DFT (LDA) gives B2 HfRu(110) in Pm-3m (11.3 Å thick film) (remark: doubtful: it includes the strain energy of another functional's geometry) a surface energy of 2.7 J/m2.
DFT-r2SCAN gives WGeSi(001) in Cmcm (11.6 Å thick film) (remark: doubtful: it includes the strain energy of another functional's geometry) a surface energy of 2.1 J/m2.
DFT-PBEsol predicts that the (11-20) surface of V2CSi in R-3m (7.2 Å film) has a surface energy of 2.7 J/m2.
DFT-r2SCAN predicts that the (10-10) surface of silver hydrogen difluoride (AgHF2) in R-3m (6.7 Å thick film) has a surface energy of 0.3 J/m2.
DFT (LDA) predicts that LaCoAl4(001) in Pmma (20.8 Å thick film) (remark: doubtful: it includes the strain energy of another functional's geometry) has a surface energy of 1.3 J/m2.
PBE+D3(BJ) predicts that the (110) surface of Li2ZnGe in F-43m (4.3 Å film) (remark: doubtful: it includes the strain energy of another functional's geometry) has a surface energy of 1.0 J/m2.
DFT-PBEsol predicts that the (001) surface of nickel diarsenide (NiAs2) in C2/c (5.2 Å thick film) has a surface energy of 1.2 J/m2.
r2SCAN+rVV10 predicts that Fe4Co(001) in I4/mmm (14.3 Å thick film) (remark: doubtful: it includes the strain energy of another functional's geometry) has a surface energy of 3.0 J/m2.
DFT-PBE predicts that the (110) surface of tetra-auricupride (AuCu) (12.0 Å thick film) (remark: doubtful: it includes the strain energy of another functional's geometry) has a surface energy of 1.1 J/m2.
DFT-PBEsol predicts that the (001) surface of γ-TiCu in P4/nmm (17.5 Å film) has a surface energy of 2.7 J/m2.
MACE-MPA-0 (machine-learned potential) predicts that ordered Hf0.5Zr0.5C(11-20) in P-6m2 (10.0 Å thick film) has a surface energy of 3.0 J/m2.
SevenNet-l3i5 (machine-learned potential) gives the (100) surface of SiGeN2O in P21 (14.3 Å film) a surface energy of 1.7 J/m2.
DFT-PBEsol gives Au4NI(100) in I-4m2 (14.4 Å thick film) a surface energy of 0.6 J/m2.
SevenNet-0+D3(BJ) (machine-learned potential) predicts that LiBGeO4(100) in I-4 (6.8 Å thick film) has a surface energy of 1.4 J/m2.
DFT-PBE predicts that SrPb(010) in Cmcm (12.4 Å thick film) has a surface energy of 0.3 J/m2.
DFT (LDA) gives ordered ZrSi0.5Ge0.5(100) in Pmn2_1 (7.6 Å thick film) (remark: doubtful: it includes the strain energy of another functional's geometry) a surface energy of 2.0 J/m2.
DFT-PBE predicts that the (010) surface of molybdenum diphosphide (MoP2) in Cmc2_1 (11.1 Å thick film) (remark: doubtful: it includes the strain energy of another functional's geometry) has a surface energy of 1.3 J/m2.
SevenNet-l3i5 (machine-learned potential) gives the (010) surface of Pb4SnSe5 in R-3m (8.6 Å film) a surface energy of 0.2 J/m2.
PET-MAD-S 1.6 (machine-learned potential) gives Au2Cu(0001) in P-3m1 (20.1 Å thick film) a surface energy of 0.7 J/m2.
DFT-PBE gives ordered Zr0.5Ti0.5Si(100) in Pmn2_1 (7.4 Å thick film) (remark: doubtful: it includes the strain energy of another functional's geometry) a surface energy of 1.8 J/m2.
SCAN gives GaAl2PAs2(010) in Imm2 (18.0 Å thick film) (remark: doubtful: it includes the strain energy of another functional's geometry) a surface energy of 0.9 J/m2.
PBE+D3 gives CuPt-type In0.5Al0.5P(11-20) (6.1 Å thick film) (remark: doubtful: it includes the strain energy of another functional's geometry) a surface energy of 0.9 J/m2.
DFT-PBE gives the (010) surface of LiAg3Pd2H4 in Amm2 (6.9 Å film) a surface energy of 0.5 J/m2.
DFT-PBEsol predicts that the (110) surface of strontium boride (SrB6) in Pm-3m (5.9 Å thick film) has a surface energy of 3.0 J/m2.